DFT results

In4Ga2Te3Se3 (P3m1), P substituting for Te (site 3 of 3), 1 in 9 by LDA (remark: doubtful: it includes the strain energy of another functional's geometry) => substitution energy 1.0 eV
PtAgO2 (P2/m), Hg substituting for Ag (site 2 of 2), 1 in 6 by GGA-PBEsol (remark: doubtful: it relaxed to a cell whose proportions differ from the given one's by over 8%) => substitution energy 0.3 eV
ScCuSSe (C2/m), (110) surface, 10.7 Å thick by r²SCAN => surface energy 0.7 J/m2
ordered W$_{0.5}$Mo$_{0.5}$S$_{1.5}$Se$_{0.5}$ (Pmn2$_1$), sheet, 1-layer by LDA (remark: doubtful) => ionization energy 6.1 eV